Computed values

r2SCAN on HSE06 geometries run on rutile O2Sn, (Al_Sn + Al_Sn) complex, charge -1, spin 1/2, about Cs symmetry, nucleus: Sn with 6 O at 2.06 to 2.09 Å, 4.67 Å from the atom with the most spin finished: net spin on the atom (in its Voronoi cell) = -0.001 electrons